First-principles data

According to r²SCAN ΔSCF on r²SCAN+rVV10 geometries, a Zr atom (bonded to 4 Cl, and to 2 F of the surface) of intact adsorbed ZrCl4 on AlN(0001) with 3/4 ML of F (1 ML = one per top-layer Al atom) (surface concentration Γ = 1.00 nm⁻²) (remark: not checked against measurements; the slab has an unscreened polarization field; a bond of the surface opens; less sure for a transition metal in a compound) has a Zr 3d5/2 CLS relative to Zr coordinated to 4 Cl in an isolated ZrCl₄ molecule of -0.15 eV, a Zr 3d5/2 initial-state shift vs. Zr bound to 4 Cl in ZrCl₄(g) of 0.89 eV and a Zr 3d5/2 BE shift due to final-state effects, referenced to Zr with 4 bonded Cl neighbors in ZrCl₄ vapor of -1.04 eV.

According to PBEsol ΔSCF on r²SCAN+rVV10 geometries, a surface Zr atom (bonded to 6 O, and to N of the adsorbate; 1.4 Å below the adsorbate-free surface's top heavy atom) beside intact adsorbed Hf(NMe2)4 on hydroxylated monoclinic ZrO2(-111), with 4.5 bridging OH per nm² (coverage 0.75 per nm²) (remark: its lab check passed, but had no case like this; a bond of the surface opens; less sure for a transition metal in a compound) has a ΔEB(Zr 3d5/2) relative to the substrate line of -0.08 eV.